Simulation summary

Task: estimate the HSE06 result for a Cl_Se center (site 3 of 4) in Cd5 Mg1 Se4 Te2 in P3m1 (1 in 12) (remark: doubtful).
Answer: calculated largest Eg near the Fermi energy 0.840 eV

Task: estimate the r2SCAN+rVV10 result for an I_Cl center in Cl6 K4 Mn1 in Im-3m (1 in 18).
Answer: total magnetization of the cell 15 μ_B and highest spin moment of any atom 4.553 μ_B

Task: estimate the LDA result for a neutral Ni vacancy in NiSn2 in Fm-3m (24-atom cell, Ni-rich) (remark: doubtful: it includes the strain energy of another functional's geometry).
Answer: defect formation enthalpy ΔHf 0.86 eV

Q: What does SG4 give for the (11-20) surface of Sr2PdAl in R3m (4.4 Å film)?
A: The WF is 2.72 eV.

Task: estimate the SevenNet-l3i5+D3(BJ) (machine-learned potential) result for S3 Sb2 in P2₁/m.
Answer: heat of formation -0.34 eV per atom
As measured, S3 Sb2 (amorphous) has a formation enthalpy of -147 kJ/mol (298 K).

Task: estimate the PBEsol result for a neutral P-on-Al antisite (next to 3 As and 1 P) in GaAl3P2As2 in R3m (32-atom cell, from the pure elements).
Answer: defect formation enthalpy ΔHf 2.48 eV

Q: What does HSE06 give for a Bi_Si center in Cd1 Na2 Se4 Si1 in I-4 (1 in 4)?
A: The calculated largest Eg near the Fermi energy is 1.296 eV, the calculated HOMO-LUMO gap is 0.622 eV, the total magnetization of the cell is 1 μ_B and the highest spin moment of any atom is 0.145 μ_B.

Q: What does r2SCAN+D3(BJ) give for a W_Nb center in Nb2 Pd1 S6 in C2/m (1 in 6)?
A: The substitution energy is 1.80 eV.

Q: What does r2SCAN+D3(BJ) give for a 2D form of Bi2 S2 Se1 in R-3m (2 layers)?
A: The electron affinity is 5.20 eV.

Q: What does HSE06 give for Bi1 S4 Sr3 in I4/mmm (remark: doubtful: it includes the strain energy of another functional's geometry)?
A: The heat of formation is -1.72 eV per atom.

Task: estimate the HSE06 result for the Pd4 W1(001) surface in I4/m (7.6 Å film).
Answer: WF 4.84 eV

Q: What does HSE06 give for a neutral V_Yb center in P2 Ru2 Yb1 in I4/mmm (25-atom cell) (remark: doubtful)?
A: The DOS within ~0.4 eV of EF is 0.304 states/eV per atom.

Q: What does r2SCAN+D3(BJ)-ATM give for a neutral V_I center in Cu2 I4 Zn1 in I-42m (35-atom cell)?
A: The total magnetization of the cell is 1 μ_B and the highest spin moment of any atom is 0.349 μ_B.

Task: estimate the r2SCAN result for a Ti_Sc center in In4 Sc4 Y5 in P-1 (1 in 8).
Answer: a 4.759 Å, lattice parameter b 8.766 Å, cell parameter along the c axis 9.097 Å, average distance from the dopant site to its 12 nearest neighbors 3.245 Å and per-atom volume change ΔV/V0 -1.698 %

Task: estimate the MN15-L result for As substituting for O in Li2O in Fm-3m (1 in 16) (remark: doubtful: the run may have ended in a false, metastable or unconverged electronic or spin state).
Answer: highest spin moment of any atom 0.322 μ_B

Q: What does r2SCAN give for an Ir_Co center (13-fold site) in Co3 Sc1 Ti2 in P4/mmm (1 in 12)?
A: The DOS within ~0.4 eV of EF is 0.461 states/eV per atom, the near-EF spin polarization is 64.97 %, the total magnetization of the cell is 8.084 μ_B and the highest spin moment of any atom is 1.371 μ_B.

Q: What does r2SCAN+rVV10 give for Li substituting for Ga (site 1 of 2) in monoclinic Ga2S3 in Cc (1 in 24) (remark: doubtful: the moment doesn't fit the electron count, so bands are partly filled on this k-mesh)?
A: The total magnetization of the cell is 1.021 μ_B and the highest spin moment of any atom is 0.440 μ_B.

Q: What does MGGAC give for the Cs1 N1 O3 Os1(010) surface in Pnma (10.9 Å film)?
A: The electron affinity is 4.00 eV.

Q: What does r2SCAN-L give for a P_O center (3-fold site) in In1 O6 Sb1 Sr2 in C2/m (1 in 18)?
A: The total magnetization of the cell is 1 μ_B and the highest spin moment of any atom is 0.354 μ_B.

Task: estimate the HSE06 result for In1 Sn4 Sr1 in Immm.
Answer: DOS within ~0.4 eV of EF 0.367 states/eV per atom

Q: What does SOGGA give for a Mg_Zn center in Ni9 Ta1 Zn2 in P4/mmm (1 in 8)?
A: The DOS within ~0.4 eV of EF is 0.979 states/eV per atom, the near-EF spin polarization is -27.75 %, the total magnetization of the cell is 6.995 μ_B and the highest spin moment of any atom is 0.400 μ_B.

Q: What does HSE06 give for the As1 Cd1 Cs1(100) surface in P4/nmm (11.5 Å film)?
A: The ⟨dNN⟩ is 3.028 Å, the height difference between the highest and lowest nuclei in the film is 9.941 Å and the separation of the closest pair of atoms is 2.631 Å.

Task: estimate the HSE06 result for the Al3 V5(100) surface in I4/mmm (5.5 Å film).
Answer: WF 4.47 eV

Task: estimate the TM result for a Ga_Cd center in double perovskite Ba₂CdWO₆ in Fm-3m (1 in 4) (remark: doubtful: it includes the strain energy of another functional's geometry).
Answer: substitution energy 0.44 eV